the reaction Ti(CH3)Cl3* → Ti(CH2)Cl3* + H* on Al-terminated γ-TiAl(110) precovered with 3.7 CH3CH(CH2)CH3 per nm² (in-plane cell area 1.37 nm²) was studied in RPBE//rev-vdW-DF2 (remark: the barrier may be too high, as the path starts above the reactants' lowest state; the surface itself rearranges; the layer rearranges into a higher form than its reference, and a lower one may exist; may include a further rebuilding of the surface; any barrier to entering the layer is left out), where its apparent activation barrier, referenced to the gas-phase reactant equals 2.53 eV.
an O₂Si≡Si• centre near the SiO₂/Si(110) interface (1.4 Å into the amorphous SiO2 from interface 1, total charge 0, reaction: Si-H + NH3 → Si-NH2 + H2) was studied in DFT-HSE06 (remark: one path at one site in one model; an end point may not be fully relaxed; more than one step, with one saddle converged; not checked against measurements), where its TS energy vs. isolated neutral passivated site + NH₃(g) equals 1.93 eV.
Within DFT-HSE06, an yttrium atom occupying an aluminum lattice site next to the nitrogen vacancy in wurtzite aluminum nitride (charge -2, spin 1/2, about Cs symmetry, nucleus: Al with 3 N at 1.93 to 1.98 Å, 2.8 Å from the atom with the most spin) (remark: the isotropic part lacks core polarization) is found to have a principal ²⁷Al hyperfine coupling of smallest magnitude of -52.5 MHz, an intermediate-magnitude principal value of the ²⁷Al hyperfine tensor of -59.7 MHz and a principal ²⁷Al hyperfine coupling of largest magnitude of -67.7 MHz.
A Zn atom (bonded to 4 O at 1.86 to 2.02 Å; 2.0 Å from the defect's centre; 1.9 Å into the amorphous In3GaZn2O8 from the interface) at N on O's site with added H (charge +5; spin moment 1 μB; 1.8 Å into the amorphous In3GaZn2O8 from the interface) in a stack of amorphous HfO₂/amorphous In₃GaZn₂O₈ heterostructure was studied in HSE06 ΔSCF (remark: atoms' shifts narrowly missed their lab check; one small model of the interface; the mean of any spin-split line; includes a wider rearrangement of the stack; atoms move off their sites), where its core-level shift (CLS) of Zn 2p from its mean binding energy inside the pristine (defect-free) amorphous In₃GaZn₂O₈ equals 1.00 eV.
A scandium atom occupying a hafnium lattice site next to a tin atom occupying a hafnium lattice site in monoclinic hafnia in #14 (charge 0, spin 1/2, about C1 symmetry, nucleus: Sc with 7 O at 2.05 to 2.34 Å, part of the defect, 2.19 Å from the atom with the most spin) was studied in r2SCAN on HSE06 geometries, where its net spin within the atom's Voronoi cell equals -0.012 electrons.
Within DFT-r2SCAN, F on O's site in amorphous In-Ga-Zn oxide (In:Ga:Zn = 3:2:1) (mean over sites) (remark: a learned potential made the glass; not checked against measurements; some of the neutral vacancies are shallow in r2SCAN, and may ionise in a larger cell) is found to have a Fermi level, counted upwards from the conduction band minimum, at which the ion takes two electrons and parts into a neutral O vacancy and a distant ion (charge +1) of 0.87 eV.
The reaction Si-H* + InMe2(dmp) → Si-InMe(dmp)* + CH4 (ligand exchange on a hydrogen-ended surface; dmp = 3-dimethylaminopropyl) on dimerized silicon (100)-(2×1) with one Si–H bond per dimer atom (in-plane supercell area of 1.18 nm²) was studied in transition-state theory on r2SCAN+rVV10 (remark: not checked against measurements), where its log10(kf/s⁻¹) at 100 °C starting from the adsorbed pre-reaction complex equals -3.4, its log10(kf/s⁻¹) at 200 °C starting from the adsorbed pre-reaction complex equals 0.0, its log10(kf/s⁻¹) at 300 °C starting from the adsorbed pre-reaction complex equals 2.3 and its log10(kf/s⁻¹) at 400 °C starting from the adsorbed pre-reaction complex equals 3.9.
Within LAK ΔSCF on r2SCAN geometries, an In atom (with a share of the trapped electrons; neighbours O at 2.15, 2.15, 2.19 and 2.59 Å; nearest metal In at 2.78 Å; 3.63 Å from the defect) at interstitial H (charge -1; as a hydroxyl; nearest metals Zn at 2.4 Å, In at 2.5 Å, Zn at 2.8 Å, Zn at 2.8 Å and Zn at 2.9 Å) in amorphous In-Zn oxide (In:Zn = 2:1) (remark: not checked against measurements; a learned potential made the glass; it may ionize in a larger cell; metals trap two of the electrons, and in HSE06 such forms are almost never as stable as charge +1; includes a lasting rearrangement of the glass; without the cell's charged background, about 0.2 eV higher per unit of positive charge) is found to have a core-electron binding energy shift ΔCEBE of In 3d from the In mean in the defect-free film of -0.23 eV.
The band of the bend of OH bonded to Si (mixed with the Si-O stretch of OH bonded to Si; motion of the slab's own bonds; 2 modes per cell) at the reacting site before the step Mo(CO)6 → Mo(CO)5* + CO on α-cristobalite SiO2(101) with 4.9 single silanols per nm² (1.6 nm² cell) was studied in rev-vdW-DF2 (remark: not checked against measurements), where its infrared band strength per cell for out-of-plane polarisation equals 22 km/mol.
A titanium atom occupying a magnesium lattice site next to the oxygen vacancy in magnesia in #225 (charge -1, spin 3/2, about C4v symmetry, nucleus: Ti with 5 O at 2.23 to 2.36 Å, part of the defect and with the most spin) was studied in DD-PBE0 on HSE06 geometries, where its net spin within the atom's Voronoi cell equals 2.199 electrons.
the reaction Mo(PF3)6* → Mo(PF3)5* + PF3* on Mo(110) precovered with 1.7 PF3 per nm² (1.75 nm² cell) was studied in optB88-vdW//rev-vdW-DF2 (remark: the same calculation in rev-vdW-DF2 missed its lab check on clean surfaces' barriers; a lower path, on which other bonds change too, may exist; only an estimate, as no saddle converged), where its Ea from the adsorbed reactant equals 1.25 eV and its apparent activation barrier, referenced to the gas-phase reactant equals 0.32 eV.
Zr on Si's site near the interface of Hf0.5Zr0.5O2/SiO2 on Si(001) (0.4 Å on the a-SiO₂ side of interface 3, the second one between SiO₂ and Hf₀.₅Zr₀.₅O₂, site bonded to 4 O atoms) was studied in DFT-HSE06 (remark: one site in one model), where its total spin magnetization in charge state 0 equals 0.00 μ_B, its nearest-neighbour distance of the Zr atom (Zr–O), q = 0 equals 1.955 Å and its partial charge of the zirconium atom from intrinsic atomic orbitals, charge state 0 equals 1.64 e.